[PET-OMAD-S+D3(BJ) (machine-learned potential)] Hg2 Mg1 Se6 Zn3 in No. 156: frequency of the lowest Γ-point optical mode (negative values denote imaginary frequencies) = 16.09 cm⁻¹
[r²SCAN] Co4 Fe1 Ru3 in No. 229: frequency of the lowest Γ-point optical mode (negative values denote imaginary frequencies) = 132.1 cm⁻¹
[PBEsol] Ru1 Ti2 Zn1 in No. 123, +1% uniaxial strain parallel to [001]: frequency of the lowest Γ-point optical mode (negative values denote imaginary frequencies) = 154.8 cm⁻¹
[GAM] Al1 As2 In3 Sb2 in No. 156, under 2 GPa pressure: frequency of the lowest Γ-point optical mode (negative values denote imaginary frequencies) = 30.28 cm⁻¹
[PET-MAD-S 1.6+D3(BJ) (machine-learned potential)] Al1 As1 Ga1 P1 in No. 160, -2% uniaxial strain parallel to [0001]: frequency of the lowest Γ-point optical mode (negative values denote imaginary frequencies) = 70.69 cm⁻¹
[HSE06] ThCr2Si2-type SrCo₂Si₂, -0.5% equibiaxial strain in (001): frequency of the lowest Γ-point optical mode (negative values denote imaginary frequencies) = 154.8 cm⁻¹
[PBEsol] C2 N4 Si1 in No. 224: frequency of the lowest Γ-point optical mode (negative values denote imaginary frequencies) = -31.76 cm⁻¹
[r²SCAN] Ni1 Rh2 Zr1 in No. 123: frequency of the lowest Γ-point optical mode (negative values denote imaginary frequencies) = 153.7 cm⁻¹
[SevenNet-l3i5 (machine-learned potential)] NbIr3 in Pm-3m, +2.25% biaxial strain in the (001) plane, other dimensions held: frequency of the lowest Γ-point optical mode (negative values denote imaginary frequencies) = 74.55 cm⁻¹
[PBEsol] Ag3PS4 in Pmn21, +1.5% biaxial strain in the (001) plane, other dimensions held: frequency of the lowest Γ-point optical mode (negative values denote imaginary frequencies) = 31.29 cm⁻¹
[PBEsol] Ag2 Hf1 in No. 191: frequency of the lowest Γ-point optical mode (negative values denote imaginary frequencies) = 54.44 cm⁻¹, e-ph resistivity at room temperature (I ∥ ab) = 24.40 micro-ohm cm, phonon resistivity ρph parallel to c at room temperature = 14.47 micro-ohm cm, electron-phonon coupling strength λ = 0.462, mean free path of electrons at room temperature = 6.052 nm
[LDA] Cd1 Se3 Te1 Zn3 in No. 156: frequency of the lowest Γ-point optical mode (negative values denote imaginary frequencies) = 26.91 cm⁻¹
[r²SCAN] As1 Cs1 Zn1 in No. 12, under 2 GPa pressure: frequency of the lowest Γ-point optical mode (negative values denote imaginary frequencies) = 41.51 cm⁻¹, relative permittivity εr (electronic contribution, averaged over directions) = 6.629, direction-averaged n(0) = 2.575
[r²SCAN] ordered Ba₀.₅Sr₁.₅Zn in No. 99: frequency of the lowest Γ-point optical mode (negative values denote imaginary frequencies) = 29.90 cm⁻¹
[HISS] YPd4Ag in F-43m: frequency of the lowest Γ-point optical mode (negative values denote imaginary frequencies) = 37.03 cm⁻¹
[LDA] Co3 Ga1 Sc2 in No. 166, under 10 GPa pressure: frequency of the lowest Γ-point optical mode (negative values denote imaginary frequencies) = 127.0 cm⁻¹